Compound & Space group & Case & Method & Remark & Result \\
\hline
Fr$_2$NiH$_4$ & I4/mmm, tetragonal & constrained to the Fr$_2$PtH$_4$ lattice & DFT (r2SCAN) & doubtful & hole mass (harmonic mean over directions) 7.751 m_e \\
Hf$_4$ZrMn$_5$ & P4/mmm, tetragonal & FM state & DFT (PBEsol) & doubtful: the run may have ended in a false, metastable or unconverged electronic or spin state & net moment 0.19 μB/atom \\